Formula & Space group & Functional & Remark & Bulk elastic modulus [GPa] \\
\hline
Ba$_2$PdH$_4$ & No. 139 & GGA-PBEsol & - & 34 \\
SrBe$_2$P$_2$ & No. 139 & SOGGA11 & - & 63 \\
Ag$_2$HgSiSeTe$_3$ & No. 8 & r²SCAN & - & 35 \\
Fr$_2$PI$_3$Br$_2$ & No. 8 & PET-MAD-S 1.6 (machine-learned potential) & - & 12 \\
Pt5Ge & C2/m & GGA-PBEsol & - & 247 \\
NiCu$_2$In & No. 123 & GGA-PBEsol & - & 148 \\
Nb$_5$Ru & No. 123 & HSE & - & 205 \\
Pb$_2$Zn$_2$S$_3$Te & No. 6 & MACE-MPA-0 (machine-learned potential) & - & 38 \\
MgHg$_3$S$_4$ & No. 121 & PET-OMat-S+D3(BJ) (machine-learned potential) & - & 57 \\
Cu$_2$NiCo & No. 123 & HSE & - & 132 \\
Zn$_3$S$_2$Te & No. 156 & GGA-PBEsol & - & 66 \\
RbTlBa$_2$Br$_6$ & No. 146 & PET-OMat-S (machine-learned potential) & - & 14 \\
Zr$_3$CoNi$_2$Si$_3$ & No. 189 & PET-OMat-S (machine-learned potential) & - & 155 \\
Ti$_5$NbAl$_2$C$_4$ & No. 156 & SevenNet-l3i5 (machine-learned potential) & - & 168 \\
Mo3Ru2Ni & P-6m2 & GGA-PBEsol & - & 282 \\
NbRh$_2$Cu & No. 123 & GGA-PBEsol & - & 246 \\
FrTl2NbSe4 & I-42m & GGA-PBEsol & - & 19 \\
NiAuIn$_4$ & No. 123 & PET-OMAD-S (machine-learned potential) & - & 78 \\
TiAg4Al & Cmmm & GGA-PBEsol & - & 130 \\
NiRhAl2 & R3m & GGA-PBEsol & - & 152 \\
Hg1 Sc2 Se4 & P$\bar{4}$2m, tetragonal & PET-OMat-S (machine-learned potential) & - & 24 \\
BaSrCa2As2O & I4mm & GGA-PBEsol & - & 52 \\
TlInH$_2$S$_2$ & No. 2 & MACE-MPA-0+D3(BJ) (machine-learned potential) & doubtful: it relaxed to a cell whose proportions differ from the given one's by over 8% & 15 \\
Ge$_4$SeTe$_3$ & No. 65 & PET-MAD-S 1.6 (machine-learned potential) & - & 52 \\
In$_2$SbBi & No. 115 & r²SCAN & - & 40 \\
Ti$_2$Si$_3$ & No. 194 & GGA-PBEsol & - & 120 \\
PtCdAg$_2$ & No. 187 & SevenNet-0 (machine-learned potential) & - & 109 \\
HfIn3N4 & Pm-3m & r²SCAN & - & 188 \\
TaNbMo$_6$ & No. 123 & PET-OMat-S (machine-learned potential) & - & 233 \\
InGeCrF$_6$ & No. 143 & rVV10 & - & 22 \\
CdSnSe & No. 156 & LDA & - & 53 \\
LaRh$_3$Al$_2$ & No. 191 & PET-OMat-S (machine-learned potential) & - & 131 \\